We ran DFT-PBEsol on β-hafnium molybdate and found that its lowest optical phonon frequency at Γ (imaginary shown as negative) is 63.83 1/cm, its average electronic part of the relative permittivity is 4.860 and its mean long-wavelength refractive index is 2.204.

We ran DFT (LDA) on cadmium tetraphosphide (CdP<sub>4</sub>) in P2<sub>1</sub>/c and found that its lowest optical phonon frequency at Γ (imaginary shown as negative) is 33.40 1/cm.

We ran DFT (r2SCAN) on Ag<sub>4</sub>AuSn in C2 (-3.6% uniaxial strain along [001], other dimensions held) and found that its lowest optical phonon frequency at Γ (imaginary shown as negative) is 65.33 1/cm.

We ran DFT-PBEsol on Bi<sub>4</sub>O<sub>7</sub> in P-1 and found that its lowest optical phonon frequency at Γ (imaginary shown as negative) is 44.76 1/cm.